DFT results

NaCoO2 (Pmmn); DFT-PBE (remark: doubtful: it includes the strain energy of another functional's geometry); energy relative to the R-3m structure 134.6 meV/atom
hexagonal GeSn (#186); DFT (LDA) (remark: doubtful: it includes the strain energy of another functional's geometry); energy relative to the R-3m structure -64.10 meV/atom
B3 magnesium oxide; rigid-ion Morse (force field); energy relative to the R-3m structure 104.7 meV/atom
tetrataenite (FeNi); EAM (force field); energy relative to the R-3m structure -138.1 meV/atom
monoclinic HfZrO4 (HZO) (#14); DFT-PBE (remark: doubtful: it includes the strain energy of another functional's geometry); energy relative to the R-3m structure -53.74 meV/atom
Cd2SeTe (P3m1); SCAN (remark: doubtful: it includes the strain energy of another functional's geometry); energy relative to the R-3m structure -140.2 meV/atom
hexagonal SiC (silicon carbide) (#194); GFN1-xTB (tight binding); energy relative to the R-3m structure 258.7 meV/atom